hexagonal RbZnP (space group P6₃/mmc, No. 194), (112̄4) surface plane by r2SCAN meta-GGA => surface energy 0.43 J/m2
Mg4Zn2As2Te3 (space group P63/mmc), (10-15) surface by r²SCAN+rVV10 (remark: may be polar) => surface energy 0.71 J/m2
hexagonal Re₂PtC (space group P6₃/mmc, No. 194), (0001) surface plane by r2SCAN meta-GGA => surface energy 2.01 J/m2
monoclinic MgCdAs₄ (space group P2₁/c, No. 14), (2 1 0) surface plane by r2SCAN meta-GGA => surface energy 0.46 J/m2
tetragonal CaCdBe(SO₄)F₄ (space group I4̄m2, No. 119), (1 1 0) surface plane by r2SCAN meta-GGA => surface energy 0.55 J/m2
rhombohedral ScGeTe₃ (space group R3̄, No. 148), (0001) surface plane by r²SCAN+rVV10 => surface energy 0.14 J/m2
orthorhombic K₂Pt₈P (space group Amm2, No. 38), (0 3 1) surface plane by r2SCAN meta-GGA => surface energy 1.18 J/m2
monoclinic ScHf₉N₁₂ (space group P2/m, No. 10), (0 0 1) surface plane by r2SCAN meta-GGA => surface energy 1.57 J/m2
tetragonal Ca₉Mo₂O₉ (space group I4/mmm, No. 139), (0 0 1) surface plane by r2SCAN meta-GGA => surface energy 4.66 J/m2
trigonal PbAs₂O₆ (space group P3̄1m, No. 162), (0001) surface plane by r2SCAN meta-GGA (remark: may be polar) => surface energy 1.79 J/m2
CuHgTeBr (space group Pmma), (101) surface by r2SCAN meta-GGA => surface energy 0.19 J/m2
cubic TiTc₂Si (space group Fm3̄m, No. 225), (2 1 1) surface plane by r2SCAN meta-GGA => surface energy 2.45 J/m2
MgPt3 (space group P63/mmc), (0001) surface by r2SCAN meta-GGA => surface energy 1.52 J/m2
rhombohedral Mg₂Ni₃Cu (space group R3̄m, No. 166), (112̄0) surface plane, spin-restricted by r2SCAN meta-GGA => surface energy 1.75 J/m2
orthorhombic Pd₅Tl₃ (space group Cmcm, No. 63), (3 1 0) surface plane by r2SCAN meta-GGA => surface energy 0.99 J/m2
AgCu2PSe4 (space group I-42m), (102) surface by r2SCAN meta-GGA => surface energy 0.36 J/m2
monoclinic CaAs₂O₆ (space group C2/c, No. 15), (1 1 0) surface plane by r2SCAN meta-GGA => surface energy 0.51 J/m2
GaB4As5 (space group I-4), (312) surface by r2SCAN meta-GGA => surface energy 1.18 J/m2
Ba4Y2O5 (space group P4/mmm), (001) surface by r²SCAN+rVV10 => surface energy 0.25 J/m2
trigonal Ge₃Si (space group P3m1, No. 156), (101̄2) surface plane by r²SCAN+rVV10 (remark: may be polar) => surface energy 1.39 J/m2
tetragonal NbAs (space group I4₁md, No. 109), (1 1 4) surface plane by r²SCAN+rVV10 => surface energy 2.39 J/m2
tetragonal BaSrCaH₄Br₂ (space group P4/nmm, No. 129), (0 0 1) surface plane by r2SCAN meta-GGA => surface energy 0.10 J/m2
cubic Zr₇Co₄As₈ (space group F4̄3m, No. 216), (3 1 0) surface plane, spin-restricted by r2SCAN meta-GGA => surface energy 1.58 J/m2
monoclinic MgAl₂O₄ (space group P2/c, No. 13), (1 1 2̄) surface plane by r2SCAN meta-GGA (remark: may be polar) => surface energy 2.13 J/m2; vs observed: MgAl2O4 (spinel, Fd-3m): mean surface energy 1.8 J/m² (surface enthalpy, derived indirectly, oxide melt solution calorimetry)
Y3Pd2 (space group P4/mbm), (301) surface by r2SCAN meta-GGA => surface energy 1.18 J/m2
orthorhombic ScW₃B₄ (space group Amm2, No. 38), (2 1 1) surface plane by r2SCAN meta-GGA => surface energy 2.70 J/m2
hexagonal CaPd₂B (space group P6₂22, No. 180), (202̄1) surface plane by r2SCAN meta-GGA => surface energy 1.33 J/m2
Mn2Al2Si (space group P4/nmm), (001) surface by r2SCAN meta-GGA => surface energy 1.52 J/m2
tetragonal Co₆GeSi (space group P4/mmm, No. 123), (1 1 2) surface plane by r2SCAN meta-GGA => surface energy 1.87 J/m2
monoclinic Rb₂GeBr₄ (space group P2₁/m, No. 11), (0 1 0) surface plane by r2SCAN meta-GGA => surface energy 0.10 J/m2
cubic RaB₆ (space group Pm3̄m, No. 221), (1 0 0) surface plane by r²SCAN+rVV10 => surface energy 2.23 J/m2
monoclinic OsSbSe (space group P2₁/c, No. 14), (1 1 1̄) surface plane by r²SCAN+rVV10 => surface energy 1.50 J/m2